Compound; Space group; Case; Method; Remark; Result
B₅N₄P; I4̄; -; PBEsol; -; "static refractive index n(0) averaged over directions 2.417; birefringence Δn (ne − no) -0.012"
MgGeP₂O₈; C2/m; -; WC; doubtful: it includes the strain energy of another functional's geometry; formation energy per atom -2.17 eV/atom
Ba₂PtCu; Amm2; -; MACE-MPA-0 (machine-learned potential); -; formation energy per atom -0.42 eV/atom
ZnHOF; Cm; -; r2SCAN; -; "ρ 4.166 g/cc; mean distance to the closest neighbouring atom 1.415 Å; Zn–neighbour distance averaged over the 6 closest atoms 2.088 Å"
Sr₃Cu₂O₅; Immm; -; LDA; doubtful: it includes the strain energy of another functional's geometry; formation energy per atom -2.29 eV/atom
HfRhCuSi₂; I4̄m2; -; r2SCAN; -; lowest q = 0 optical phonon frequency ν_opt (minus sign if imaginary) 99.16 1/cm
MgScZn₂; Fm3̄m; -; LDA; -; formation energy per atom -0.33 eV/atom
Cs₄HFBr₂; P2/m; -; DD-RSH-CAM; -; calculated E_gap 6.14 eV
Y₂Ag₂Te; P6̄m2; -; LDA; -; N(E) within ~0.2 eV of EF 0.971 states/eV per atom
BaSr₄Ca; P4/mmm; -; WC; -; formation energy per atom -0.01 eV/atom
FrInTe2; P63/mmc; on the lattice of FrLuTe2; PBEsol; without LO-TO splitting; ω_max(Γ) 158 1/cm
SrMgNH; R3m; -; r2SCAN; -; calculated minimum direct band gap 2.334 eV
Zr₃MoPd₂Si₃; Amm2; -; PBEsol; doubtful; resistivity ρ at 300 K 98.0 μΩ cm
NiAgIn₄; P4/mmm; -; PBEsol; without LO-TO splitting; ω_max(Γ) 190 1/cm
WFe₃Si₂; P4/mmm; -; r2SCAN; -; volume 11.0 Å³ per atom
AlB2-type ScZn₂; -; -; PBEsol; without LO-TO splitting; ω_max(Γ) 229 1/cm